We ran r2SCAN on Ga₃NPAs [Imm2] and found that its density is 5.156 g/cm³, its mean distance to the nearest neighbour is 2.214 Å, its lattice constant a is 3.704 Å, its lattice constant b is 3.705 Å, its lattice constant c is 15.45 Å and its mean distance from the Ga site to its first shell of neighbours is 2.240 Å.
When elpasolite Cs₂KGaF₆ is calculated with PBE, the density is 4.213 g/cm³, the mean distance to the nearest neighbour is 2.283 Å, the lattice constant a is 9.167 Å and the mean distance from the K site to its 6 nearest neighbours is 2.628 Å.
When Sn₂Si₃ (tin silicide) [Imm2] is calculated with PBE, the density is 4.083 g/cm³, the mean distance to the nearest neighbour is 2.536 Å, the lattice constant a is 4.168 Å, the lattice constant b is 4.208 Å, the lattice constant c is 29.83 Å and the mean distance from the Sn site to its 4 nearest neighbours is 2.651 Å.
We ran PBEsol on hafnium titanate (HfTiO₄) [R-3m] and found that its density is 8.085 g/cm³, its mean distance to the nearest neighbour is 2.091 Å, its lattice constant a is 3.503 Å, its lattice constant c is 16.83 Å and its mean distance from the Ti site to its 8 nearest neighbours is 2.101 Å. Experiment gives HfTiO4 (Pbcn) a density of 7.21 g/cm³.
When TiHfGe₂ (titanium hafnium germanide) [P-6m2] is calculated with PBEsol, the density is 8.982 g/cm³, the mean distance to the nearest neighbour is 2.739 Å, the lattice constant a is 3.035 Å, the lattice constant c is 8.612 Å and the mean distance from the Hf site to its 12 nearest neighbours is 2.943 Å.
We ran PBE+D3(BJ) on WPtS₄ (tungsten platinum sulfide) [C2/m] (P = 3 GPa) and found that its density is 7.813 g/cm³, its mean distance to the nearest neighbour is 2.360 Å and its mean distance from the Pt site to its 6 nearest neighbours is 2.425 Å.
When Ba₂BiVO₆ (barium bismuth vanadium oxide) [Pm] is calculated with PBEsol, the density is 5.769 g/cm³, the mean distance to the nearest neighbour is 2.043 Å, the lattice constant a is 4.151 Å, the lattice constant b is 6.277 Å, the lattice constant c is 7.265 Å and the β of the conventional cell is 106.5 °.
When the Nb-Al compound NbAl [Cmmm] is calculated with PBE, the density is 5.917 g/cm³, the mean distance to the nearest neighbour is 2.822 Å, the lattice constant a is 3.701 Å, the lattice constant b is 4.267 Å, the lattice constant c is 4.261 Å and the mean distance from the Nb site to its 12 nearest neighbours is 2.887 Å.
We ran PBE+D3(BJ) on InGaTe2 [P63mc] and found that its density is 5.605 g/cm³, its mean distance to the nearest neighbour is 2.696 Å, its lattice constant a is 4.187 Å, its lattice constant c is 17.16 Å and its mean distance from the Te site to its 3 nearest neighbours is 2.774 Å.
When As4S3Te3 [C2/m] is calculated with PBE+D3(BJ), the density is 5.378 g/cm³, the mean distance to the nearest neighbour is 2.585 Å, the lattice constant a is 19.39 Å, the lattice constant b is 3.834 Å, the lattice constant c is 6.491 Å and the β of the conventional cell is 94.68 °.
We ran PBEsol on CoPd₂Si₆ (cobalt palladium silicide) [Immm] and found that its density is 5.590 g/cm³, its mean distance to the nearest neighbour is 2.343 Å, its lattice constant a is 3.889 Å, its lattice constant b is 5.726 Å, its lattice constant c is 11.75 Å and its mean distance from the Pd site to its 8 nearest neighbours is 2.475 Å.
We ran PBEsol on zinc-blende CdS [F-43m] (+1.5% uniaxial strain along [001]) and found that its density is 4.825 g/cm³, its mean distance to the nearest neighbour is 2.528 Å, its shortest distance from Cd to its first shell of neighbours is 2.528 Å, its longest distance from Cd to its first shell of neighbours is 2.528 Å and its mean transverse strain is -0.634 %. Measurements on unstrained CdS (cubic, F-43m) find a density of 4.82 g/cm³.
When γ-TiCu [P4/nmm] is calculated with PBEsol, the density is 6.690 g/cm³, the mean distance to the nearest neighbour is 2.566 Å, the lattice constant a is 3.077 Å, the lattice constant c is 5.843 Å and the shortest distance from Cu to another atom is 2.524 Å. When it is measured, a = 3.11 Å (TiCu type (B11), Ti-rich side). When TiCu (amorphous) is measured, the density is 6.25 g/cm³.
When Sn2Hf3Ge5 [R3m] is calculated with PBEsol, the density is 6.732 g/cm³, the mean distance to the nearest neighbour is 2.622 Å, the lattice constant a is 4.309 Å, the lattice constant c is 52.28 Å and the mean distance from the Hf site to its 4 nearest neighbours is 2.613 Å.
We ran rev-vdW-DF2 on tin(II) bromide (SnBr₂) [P-3m1] and found that its density is 4.532 g/cm³, its mean distance to the nearest neighbour is 3.013 Å, its lattice constant a is 4.322 Å, its lattice constant c is 6.307 Å and its mean distance from the Sn site to its 6 nearest neighbours is 3.013 Å. Experiment gives SnBr2 (Pnma) a density of 4.92 g/cm³.
When PbBi₂ZrO₆ (lead bismuth zirconium oxide) [Pmm2] is calculated with r2SCAN, the density is 7.691 g/cm³, the mean distance to the nearest neighbour is 2.142 Å, the lattice constant a is 3.726 Å, the lattice constant b is 7.888 Å, the lattice constant c is 5.967 Å and the mean distance from the Zr site to its first shell of neighbours is 1.876 Å.
We ran PBEsol on K₂CoSe₂ (potassium cobalt selenide) [Ibam] (remark: not the ground state) and found that its density is 3.582 g/cm³, its mean distance to the nearest neighbour is 2.731 Å, its lattice constant a is 6.892 Å, its lattice constant b is 13.04 Å, its lattice constant c is 6.088 Å and its mean distance from the K site to its 10 nearest neighbours is 3.449 Å.
We ran PBE on B2 MgLa ((001) biaxial strain, ε = -2%) and found that its density is 4.432 g/cm³, its mean distance to the nearest neighbour is 3.413 Å, its shortest distance from Mg to its first shell of neighbours is 3.413 Å, its longest distance from Mg to its first shell of neighbours is 3.413 Å and its strain normal to the (001) plane is 2.433 %.
When GaGeSbS₄ [I-4m2] is calculated with LDA, the density is 4.676 g/cm³, the mean distance to the nearest neighbour is 2.526 Å, the lattice constant a is 5.242 Å, the lattice constant c is 10.14 Å and the mean distance from the S site to its first shell of neighbours is 2.601 Å.
We ran r2SCAN on thorium monosilicide (ThSi) [Pm-3m] and found that its density is 8.974 g/cm³, its mean distance to the nearest neighbour is 3.150 Å, its lattice constant a is 3.638 Å and its shortest distance from Th to another atom is 3.150 Å. When ThSi (orthorhombic, Pnma) is measured, the density is 9.03 g/cm³ (theoretical density).
When InAu₇O₄ (indium gold oxide) [C2/m] is calculated with PBE, the density is 11.18 g/cm³, the mean distance to the nearest neighbour is 2.094 Å, the lattice constant a is 7.116 Å, the lattice constant b is 6.590 Å, the lattice constant c is 9.979 Å and the β of the conventional cell is 98.62 °.
When the Pt-Ag compound PtAg₃ [Cmmm] is calculated with LDA (remark: doubtful), the density is 13.84 g/cm³.
We ran PBE+D3(BJ) on WTi₂HfS₈ (tungsten titanium hafnium sulfide) [P-6m2] and found that its density is 5.245 g/cm³, its mean distance to the nearest neighbour is 2.454 Å, its lattice constant a is 3.315 Å, its lattice constant c is 23.77 Å and its mean distance from the Hf site to its 6 nearest neighbours is 2.509 Å.
We ran PBEsol on cubic barium disilicide and found that its density is 4.342 g/cm³, its mean distance to the nearest neighbour is 2.735 Å, its lattice constant a is 6.664 Å and its mean distance from the Ba site to its 8 nearest neighbours is 3.359 Å. In experiments on it, a = 6.715 Å (cubic SrSi2 type, metastable phase). In experiments on BaSi2 (orthorhombic BaSi2 type, Pnma), the density is 3.68 g/cm³.
We ran PBE on ZnTe [F-43m] (-1% biaxial strain in the (110) plane) and found that its density is 5.501 g/cm³, its mean distance to the nearest neighbour is 2.659 Å, its shortest distance from Te to its first shell of neighbours is 2.659 Å, its longest distance from Te to its first shell of neighbours is 2.670 Å and its strain normal to the (110) plane is 0.716 %. In experiments on unstrained ZnTe (F-43m), the density is 5.636 g/cm³ (300 K).
We ran PBE on Mg₂HgTe₃ (magnesium mercury telluride) [Imm2] and found that its density is 4.968 g/cm³, its mean distance to the nearest neighbour is 2.827 Å, its lattice constant a is 4.652 Å, its lattice constant b is 13.89 Å, its lattice constant c is 6.536 Å and its mean distance from the Mg site to its 4 nearest neighbours is 2.818 Å.
When cubic perovskite potassium iron(II) fluoride is calculated with PBEsol, the density is 3.680 g/cm³, the mean distance to the nearest neighbour is 2.216 Å, the lattice constant a is 4.093 Å and the mean distance from the Fe site to its 6 nearest neighbours is 2.046 Å. Measurements on KFeF3 (Pm-3m) find a = 4.122 Å (cubic perovskite).
When ScBN₂ [P-62m] is calculated with rev-vdW-DF2, the density is 3.243 g/cm³, the mean distance to the nearest neighbour is 1.633 Å, the lattice constant a is 5.255 Å, the lattice constant c is 5.381 Å and the mean distance from the Sc site to its 3 nearest neighbours is 2.041 Å.
When MoCoNi2 [Pmmm] is calculated with PBEsol (remark: not the ground state), the density is 9.843 g/cm³, the mean distance to the nearest neighbour is 2.432 Å, the lattice constant a is 2.543 Å, the lattice constant b is 3.644 Å, the lattice constant c is 4.956 Å and the mean distance from the Mo site to its 12 nearest neighbours is 2.548 Å.
We ran LDA on PbCdS₂ (lead cadmium sulfide) [R3m] and found that its density is 5.658 g/cm³, its mean distance to the nearest neighbour is 2.566 Å, its lattice constant a is 4.114 Å, its lattice constant c is 23.05 Å and its mean distance from the S site to its first shell of neighbours is 2.602 Å.
When bct C [I4/mmm] is calculated with LDA, the density is 3.427 g/cm³, the mean distance to the nearest neighbour is 1.507 Å, the lattice constant a is 4.329 Å, the lattice constant c is 2.484 Å and the mean distance from the C site to its 4 nearest neighbours is 1.534 Å. When C (fcc) is measured, the density is 3.515 g/cm³.
We ran PBEsol on CsMoH₃ (cesium molybdenum hydride) [Pm-3m] (remark: doubtful) and found that its density is 5.567 g/cm³, its mean distance to the nearest neighbour is 2.222 Å and its mean distance from the H site to its 2 nearest neighbours is 2.052 Å.